First-principles data

r2SCAN-D4//PBE0-D3(BJ) run on gas-phase reaction YI2 → YI + I (remark: not checked against measurements) finished: bond dissociation energy at 298 K (as an enthalpy) = 357.8 kJ/mol
r2SCAN+rVV10 run on bare (0001) face of cobalt, inhibitor layer of bis(dimethylamino)dimethylsilane (bound by SiMe2(NMe2)2 → SiC6H17N2* + ½ H2), 1.47 nm² cell (remark: this method missed its lab check on layers' densities and losses; another form might fill its gaps) finished: stepwise reaction energy per added molecule for a coverage increase from 0 to 0.7 molecules/nm² = -1.20 eV, stepwise reaction energy per added molecule for a coverage increase from 0.7 to 1.4 molecules/nm² = -0.60 eV